Simulation summary

r²SCAN+rVV10 predicts that one He atom on free-standing monolayer h-BN with a 13-atom hole (the three rings about one B) whose 9 rim atoms each carry one H (in the physisorbed state) has a distance d from the membrane midplane of 0.25 Å, a lateral distance d_lat to the centre of the defect of 0.02 Å, an atoms-in-molecules (Bader) charge of the helium atom of 0.00 e, a nearest-neighbor distance from guest He to sheet H of 2.93 Å, a largest sheet-atom displacement of 0.04 Å and a total spin magnetic moment of 0.00 Bohr magnetons.
r²SCAN+rVV10 predicts that one He atom on free-standing graphene with a trivacancy (saddle-point configuration for penetration) has a distance d from the membrane midplane of 0.00 Å, a lateral distance d_lat to the centre of the defect of 0.20 Å, an atoms-in-molecules (Bader) charge of the helium atom of -0.03 e, a nearest-neighbor distance from guest He to sheet C of 1.90 Å, a pore expansion (mean in-plane displacement of the nearest atoms away from the guest) of 0.08 Å and a largest sheet-atom displacement of 0.11 Å.
r²SCAN+rVV10 predicts that one carbon atom on defect-free free-standing single-layer hexagonal BN (as landed) has a distance d from the membrane midplane of 1.74 Å, an atoms-in-molecules (Bader) charge of the carbon atom of -0.23 e, a local magnetic moment of C (PAW sphere) of 0.84 Bohr magnetons, a nearest-neighbor distance from guest C to sheet N of 1.69 Å, a largest sheet-atom displacement of 0.16 Å and a total spin magnetic moment of 2 Bohr magnetons.
r²SCAN+rVV10 predicts that one Hf atom on free-standing monolayer 1H-MoTe2 with two Te vacancies, one in each face and as close as they can be (at its deepest site) (remark: at its deepest site the atom has taken the place of one Mo, which it pushed off) has a vertical distance from the sheet midplane of 0.00 Å, an electrons lost by Hf according to Bader charge analysis of 1.35 e, a site-projected moment of Hf (Hirshfeld scheme) of 0.18 Bohr magnetons, a total magnetic moment of 2 Bohr magnetons, a nearest-neighbor Hf–Mo distance of 2.66 Å and a nearest-neighbor Hf–Te distance of 2.98 Å.